Simulation summary

YAlF₆ in Fm3̄m, no. 225
functional: GGA-PBEsol
heat of formation: -3.85 eV/atom

BaSnSeO₆ in P312, no. 149
functional: r²SCANh
calculated smallest direct gap: 3.966 eV

LuB₆ in Pm3̄m, no. 221
functional: rev-vdW-DF2
remark: without LO-TO splitting
top zone-centre optical mode: 1380 cm-1

SrNiSiN in P4/nmm
functional: r²SCAN+rVV10
heat of formation: -0.94 eV/atom

Ba₂MgTe₂F₂ in P4̄m2, no. 115
functional: HSE
frequency of the lowest Γ-point optical mode (negative values denote imaginary frequencies): 60.50 cm-1

Cs₂Cd₂SSe₂ in C2/m, no. 12
functional: GGA-PBEsol
frequency of the lowest Γ-point optical mode (negative values denote imaginary frequencies): 26.34 cm-1
ε∞ (isotropic average): 5.363
direction-averaged n(0): 2.316

MgCN₂ in P6₃/mmc, no. 194, +1.5% shear strain between [1-100] and [11-20]
functional: GGA-PBEsol
strain-induced change in total energy: 0.388 meV per atom
shear stress σs: 0.768 GPa

NbS in P6̄m2, no. 187
functional: LDA
frequency of the lowest Γ-point optical mode (negative values denote imaginary frequencies): 369.3 cm-1